DFT results

Q: What does r²SCAN give for Ba3Sr2Al5Sn [P-6m2]?
A: The n(Ba 5p) per atom summed over filled states is 6.0, the band center ε_5p − EF of occupied Ba states is -14.18 eV, the n(Al 3p) per atom summed over filled states is 2.6, the band center ε_3p − EF of occupied Al states is -2.27 eV, the n(Sn 5s) per atom summed over filled states is 1.7 and the band center ε_5s − EF of occupied Sn states is -6.38 eV.

Task: estimate the r²SCAN result for InPd12La4 [#229].
Answer: electronic density of states at the Fermi level N(EF) 0.32 per eV per atom

Q: What does r²SCAN give for ordered Mg3In1.5Al0.5 [#164]?
A: The width of the hyperbolic frequency range is 0.00 eV and the mean imaginary part of the interband dielectric function from 800 to 2500 nm is 50.

Q: What does HSE give for V2NbS6 [#12]?
A: The calculated energy gap is 0.00 eV.

Task: estimate the r²SCAN+U+rVV10 result for RbPbCoCl5 [C2/c].
Answer: E(VB) − E(VB−1) in the spin channel of the valence-band maximum 0.15 eV

Task: estimate the r²SCAN result for Sn2Ni4Y [#140].
Answer: electronic density of states at the Fermi level N(EF) 0.59 per eV per atom

Q: What does r²SCAN give for ZnCuP2O7 [#14]?
A: The average electron effective mass is 13.00 m₀.

Q: What does r²SCAN shifted to the HSE06 gap give for Sr2BN2Cl [#62]?
A: The photon energy at which the direct absorption coefficient reaches 1 μm⁻¹ is 4.85 eV, the calculated excess of the optical onset over the energy gap is 0.95 eV, the photon energy at which the direct absorption coefficient reaches 10 μm⁻¹ is 4.97 eV, the direct absorption coefficient at 589 nm is 0.00 per μm and the ideal solar cell efficiency for a 0.5 μm thick absorber with direct absorption only is 0.0 %.

Q: What does r²SCAN + SOC give for Li13P4N10Br3 [#225]?
A: The r2SCAN+SOC band gap is 3.89 eV.

Task: estimate the r²SCAN result for PtRu2Ti3 [#123].
Answer: shear elastic modulus 79.5 GPa, Young modulus 213 GPa, Poisson's coefficient ν 0.34, crystal density 10.1 g/cm^3, bulk modulus 221 GPa and elastic anisotropy (universal index) 0.01

Q: What does r²SCAN give for NaCl-type AmS?
A: The calculated energy gap is 0.00 eV.

Q: What does r²SCAN give for Li6TlNbO6 [R-3m]?
A: The mn* parallel to the (001) plane is 0.91 m₀ and the electron effective mass along c is 1.8 m₀.

Q: What does r²SCAN give for Sn3Zr5S [#193]?
A: The shear elastic modulus is 75.6 GPa, the Young modulus is 188 GPa, the Poisson's coefficient ν is 0.24, the crystal density is 7.38 g/cm^3, the bulk modulus is 121 GPa and the elastic anisotropy (universal index) is 0.02.

Q: What does HSE give for Bi2Y3P [#164]?
A: The calculated E_gap with SO coupling is 0.00 eV.

Q: What does r²SCAN give for Zn3Cu [#63]?
A: The cell volume per atom is 13.2 A^3/atom.

Q: What does r²SCAN give for Ga11ZnCo4 [#10]?
A: The ε2^inter(3 eV) is 24 and the ε2^inter(5 eV) is 12.

Task: estimate the r²SCAN+rVV10 result for Bi2RhMg2 [#141].
Answer: enthalpy of formation -0.20 eV/atom

Task: estimate the r²SCAN+U+rVV10 shifted to the HSE06 gap result for Cs2CoC2O6 [#12].
Answer: photon energy at which the direct absorption coefficient reaches 1 μm⁻¹ 4.93 eV, calculated excess of the optical onset over the energy gap 0.37 eV, photon energy at which the direct absorption coefficient reaches 10 μm⁻¹ 5.01 eV, direct absorption coefficient at 589 nm 0.00 per μm and ideal solar cell efficiency for a 0.5 μm thick absorber with direct absorption only 0.0 %

Task: estimate the r²SCAN result for SnAu8Cu2 [#12].
Answer: copper 3d density of states at the Fermi energy per eV per copper atom 0.10, gold 5d density of states at the Fermi energy per eV per gold atom 0.073, tin 5s density of states at the Fermi energy per eV per tin atom 0.099 and tin 5p density of states at the Fermi energy per eV per tin atom 0.45

Task: estimate the r²SCAN result for CuPd2Sc [#123].
Answer: CIE L* 82, colour parameter a* 0.00, b* (CIELAB color) -3 and chroma C* 3

Task: estimate the r²SCAN result for IrNiLaGe2 [#119].
Answer: magnitude of ms(Ni) with SOC 0.51 μ_B, magnitude of ms(Ir) with SOC 0.19 μ_B and total spin moment M_spin with spin–orbit coupling (SOC) 0.77 μB per formula unit

Q: What does r²SCAN give for Bi2CaO5 [#63]?
A: The 400–700 nm absorption cross section per volume of a sphere in water in the small-particle limit is 7.9 μm²/μm³ and the 700–1350 nm absorption cross section per volume of a sphere in water in the small-particle limit is 23 μm²/μm³.

Task: estimate the r²SCAN result for Pr2Re3B6 [C2/c].
Answer: electronic density of states at the Fermi level N(EF) 0.40 per eV per atom

Q: What does r²SCAN shifted to the HSE06 gap give for PaCd2BiO6 [#146]?
A: The ordinary refractive index at 589 nm is 2.24 and the real part of the refractive index for E ∥ c at 589 nm is 2.22.